Simulation summary

| formula | space group | case | functional | remark | result |
|---|---|---|---|---|---|
| Cs2MgFeC6N6 | Fm-3m | neutral N vacancy, 32-atom cell, from the pure elements | WC | doubtful: it includes the strain energy of another functional's geometry | ΔEf 5.18 eV |
| ordered FeGa0.5Al0.5 | Fm-3m, No. 225 | neutral Al(Ga), 32-atom cell | hybrid DFT (HSE06) | doubtful: the cells may be in different spin or electronic states, so their differences needn't come from the stated change | density of states within about 0.4 eV of the Fermi energy 0.274 states/eV per atom; DOS spin polarization near EF -28.54 %; total magnetic moment per cell 36.44 μ_B; max. atomic spin moment ms 2.483 μ_B |
| La3Pd2Ag | R-3c, No. 167 | (11-20) face, 3.8 Å film | DFT (PBEsol) | doubtful: the cell's symmetry or starting geometry may have kept it from a lower structure | density of states within about 0.2 eV of the Fermi energy 0.930 states/eV per atom |
| Zr2RuGa3 | P63/mmc, No. 194 | (10-10) face, 9.0 Å film | DFT (PBEsol) | - | density of states within about 0.2 eV of the Fermi energy 0.871 states/eV per atom |